First-principles data

Q: What does optB86b-vdW give for a (0001) slab of hcp Pd (11.4 Å film)?
A: The D(E) averaged from about 0.2 eV below to about 0.2 eV above E_F is 2.354 states/eV per atom.

Q: What does PBE+D3(BJ) give for Sb substituting for Sn in α-SnO (space group P4/nmm) (12.5% Sb)?
A: The D(E) averaged from about 0.4 eV below to about 0.4 eV above E_F is 0.111 states/eV per atom.

Q: What does DFT (PBEsol) give for cubic AlSb?
A: The Δn (n_e − n_o) is 0.000.

Q: What does HSE06 hybrid DFT give for a (010) slab of CrN₅Zr₄ (space group #71) (4.5 Å film)?
A: The calculated VBM–CBM gap is 0.00 eV.

Q: What does MACE-MPA-0 (machine-learned potential) give for a neutral oxygen interstitial (Oᵢ) in Ag₉Ga₂Sn (space group #147) (36-atom cell, from the pure elements)?
A: The formation enthalpy is -0.91 eV.

Task: estimate the DFT (PBE) result for a (110) slab of rock-salt PbS (16.7 Å film).
Answer: electron affinity 3.47 eV
Experiment gives PbS (Fm-3m) an electron affinity of 4.6 eV (300 K).

Q: What does PBE+D3(BJ) give for a 2D sheet of O₂PbSn (space group #129) (1 layer)?
A: The energy of cleavage is 0.46 J/m^2.

Task: estimate the r2SCAN meta-GGA result for tantalum at the hafnium position (Ta_Hf) (next to 2 C and 4 N) in CHf₄N₃ (space group #221) (1 in 16).
Answer: a-axis length 4.533 Å, average bond length at the dopant site (6 nearest neighbors) 2.269 Å and volume change per atom -0.584 %